[DD-RSH-CAM] MgHg3S4 (P-43m), S vacancy: transition level above valence band (+2/0) = 1.44 eV, transition level below conduction band (+2/0) = 0.27 eV
[DFT-HSE06] SrCu2O3(101) surface (No. 65), SrCu2O3 termination above SrCu2O3, from the bulk band edges: ionization energy = 4.76 eV
[DFT-r2SCAN] HfNi5(100) surface (No. 216), 2 Ni termination above Hf: work function = 4.61 eV
[DFT-HSE06] monoclinic HfO2 (P21/c), Si on Hf's site next to Ta on Hf's site (remark: some electrons of Si_Hf–Ta_Hf(-3) may be the host's own): net spin moment (charge -3) = 2 μB